compound	space group	case	theory	result	experimental value
CdBe5S4Te2	P3m1	-	DFT (PBEsol)	lowest optical phonon at the zone centre (negative if imaginary) 38.73 cm⁻¹	-
Cd4SSe3	Pm	+1.6% biaxial strain in (001), no Poisson relaxation	DFT (PBEsol)	lowest optical phonon at the zone centre (negative if imaginary) 37.01 cm⁻¹	-
Nb4Ti2Mo3	P-3m1	-	DFT (PBEsol)	lowest optical phonon at the zone centre (negative if imaginary) 105.3 cm⁻¹; resistivity from phonons at 300 K (in the basal plane) 33.93 μΩ cm; resistivity from phonons at 300 K (along c) 32.49 μΩ cm; electron-phonon coupling constant λ 0.842; electrons' mean free path at 300 K 2.559 nm	-
Mg2TaCu	I4/mmm	-	EAM (force field)	lowest optical phonon at the zone centre (negative if imaginary) 52.65 cm⁻¹	-
alpha-selenium dioxide	-	under +1.5% shear between [110] and [001]	r2SCAN+D3(BJ)	lowest optical phonon at the zone centre (negative if imaginary) 47.81 cm⁻¹	-
Mg4SeTe3	I-42m	+0.8% biaxial strain in the (001) plane	DFT (r2SCAN)	lowest optical phonon at the zone centre (negative if imaginary) 64.59 cm⁻¹; mean electronic relative permittivity 4.827; long-wavelength refractive index (mean over directions) 2.197; birefringence (extraordinary less ordinary index) -0.003	-
MnCoIrSn	Pmmm	-	MACE-MPA-0 (machine-learned potential)	lowest optical phonon at the zone centre (negative if imaginary) 105.2 cm⁻¹	-
In2TeS4	C2/m	under biaxial strain of -1.5% in the (001) plane	DFT (LDA)	lowest optical phonon at the zone centre (negative if imaginary) 41.74 cm⁻¹	-
alpha-mercury sulfide	-	under +0.75% shear between [0001] and [1-100]	SevenNet-l3i5+D3(BJ) (machine-learned potential)	lowest optical phonon at the zone centre (negative if imaginary) 34.88 cm⁻¹	-
CaGe	Cmcm	-	DFT (r2SCAN)	lowest optical phonon at the zone centre (negative if imaginary) 90.47 cm⁻¹	-
MoPd4	I4/m	+3% biaxial strain in (001), no Poisson relaxation	DFT (r2SCAN)	lowest optical phonon at the zone centre (negative if imaginary) 121.3 cm⁻¹	-
Al2PAs	Pmc21	+1% uniaxial strain along [100]	DFT (r2SCAN)	lowest optical phonon at the zone centre (negative if imaginary) 80.94 cm⁻¹; mean lattice thermal conductivity at 300 K 48.48 W/(m K); mean lattice thermal conductivity at 300 K with a single isotope of each element 48.48 W/(m K)	-
K4SiGeP4	I222	+2% uniaxial strain along [001]	DFT (r2SCAN)	lowest optical phonon at the zone centre (negative if imaginary) 79.45 cm⁻¹; mean electronic relative permittivity 5.163; long-wavelength refractive index (mean over directions) 2.272	-
BeNaAgSiSe4	I-4	-0.8% [110] uniaxial strain	DFT (r2SCAN)	lowest optical phonon at the zone centre (negative if imaginary) 41.01 cm⁻¹; mean electronic relative permittivity 5.885; long-wavelength refractive index (mean over directions) 2.426	-
Ta5Fe	P4/mmm	+2.4% biaxial strain in (100), no Poisson relaxation	DFT (PBEsol)	lowest optical phonon at the zone centre (negative if imaginary) 58.82 cm⁻¹	-
3C-silicon carbide	F-43m	under biaxial strain of +0.5% in the (111) plane	DFT (r2SCAN)	lowest optical phonon at the zone centre (negative if imaginary) 787.7 cm⁻¹	-
Li2CdSiSe2STe	Cm	+2.4% biaxial strain in (001), no Poisson relaxation	DFT (r2SCAN)	lowest optical phonon at the zone centre (negative if imaginary) 56.86 cm⁻¹; mean electronic relative permittivity 5.383; long-wavelength refractive index (mean over directions) 2.320	-
KNbS2	P-6m2	-	MACE-MPA-0+D3(BJ) (machine-learned potential)	lowest optical phonon at the zone centre (negative if imaginary) 115.6 cm⁻¹	-
Fe5Co3	R32	-	DFT (r2SCAN)	lowest optical phonon at the zone centre (negative if imaginary) 140.5 cm⁻¹	-
La2AlGa	Amm2	-	MACE-MPA-0 (machine-learned potential)	lowest optical phonon at the zone centre (negative if imaginary) 58.24 cm⁻¹	-
Mg4NiRh	Cmmm	under biaxial strain of -1% in the (010) plane	DFT (PBEsol)	lowest optical phonon at the zone centre (negative if imaginary) 129.3 cm⁻¹	-
CoRh2Ir	I-4m2	-	SevenNet-l3i5 (machine-learned potential)	lowest optical phonon at the zone centre (negative if imaginary) 92.42 cm⁻¹	-
MgTiGa2	P4/mmm	-	DFT (PBEsol)	lowest optical phonon at the zone centre (negative if imaginary) 145.2 cm⁻¹; resistivity from phonons at 300 K (in the basal plane) 10.85 μΩ cm; resistivity from phonons at 300 K (along c) 9.427 μΩ cm; electron-phonon coupling constant λ 0.174; electrons' mean free path at 300 K 15.02 nm	-
Ge4S7Te	R3m	-	DFT (PBEsol)	lowest optical phonon at the zone centre (negative if imaginary) 56.29 cm⁻¹	-
SnGeSi	P3m1	under biaxial strain of -2% in the (0001) plane	hybrid DFT (HSE06)	lowest optical phonon at the zone centre (negative if imaginary) 48.22 cm⁻¹	-
PdGeTe4	P2/m	-	vdW-DF-cx	lowest optical phonon at the zone centre (negative if imaginary) 66.62 cm⁻¹	-
ThCr2Si2-type LaNi2As2	-	under biaxial strain of +0.75% in the (001) plane	DFT (PBEsol)	lowest optical phonon at the zone centre (negative if imaginary) -33.34 cm⁻¹	-
MnCo2Ga3	P4/mmm	-3.6% biaxial strain in the (110) plane	DFT (r2SCAN)	lowest optical phonon at the zone centre (negative if imaginary) 104.9 cm⁻¹	-
Ti2SSeTe2	P3m1	under biaxial strain of -1.2% in the (0001) plane	rVV10	lowest optical phonon at the zone centre (negative if imaginary) 22.53 cm⁻¹	-
Ba3Bi2Se6	R-3m	lattice parameters set to Sr3Bi2Se6 values	r2SCAN+rVV10	lowest optical phonon at the zone centre (negative if imaginary) 30.30 cm⁻¹	-
β-Ga2O3	C2/m	+1% biaxial strain in the (001) plane	DFT (r2SCAN)	lowest optical phonon at the zone centre (negative if imaginary) 111.3 cm⁻¹; mean electronic relative permittivity 3.794; long-wavelength refractive index (mean over directions) 1.948	unstrained Ga2O3 (C2/m): refractive index 1.93; unstrained Ga2O3 (β, C2/m): electronic permittivity 3.57
K3SH	Pm-3m	-	hybrid DFT (HSE06)	lowest optical phonon at the zone centre (negative if imaginary) 35.46 cm⁻¹	-